r2SCAN+rVV10 with HSE06 band edges gives cubic TaN (100)/Ga$_{2}$S$_{3}$ (010) (remark: this method failed a lab check: a barrier's change between two metals on one substrate) an electron barrier of 1.13 eV and a hole barrier of 1.85 eV.
HSE06+SOC predicts that the ZnTe/Hg$_{0.125}$Cd$_{0.875}$Se heterojunction, coherently strained to (001)-oriented ZnTe has an electron barrier from the first layer into the second of -1.513 eV, a hole barrier from the first layer into the second of 0.655 eV, a calculated first layer's gap of 1.989 eV and a calculated second layer's gap of 1.132 eV.
DFT (r2SCAN) gives Zr5Ge3 on 3C-SiC(110) an interface energy of 1.89 J/m².
r2SCAN+rVV10 predicts that Al (001) on a VN (001) (rock salt type) substrate (remark: this method failed its lab check) has a work of separation of 1.38 J/m², a work of adhesion (at most twice the metal's surface energy) of 1.38 J/m² and a contact angle of 81 degrees.